First-principles data

formula  symmetry  system  functional  remark  surface energy per unit area [J/m²]
α-cristobalite GeO2(001)  P41212  9.1 Å film  PW91  doubtful: it includes the strain energy of another functional's geometry  1.4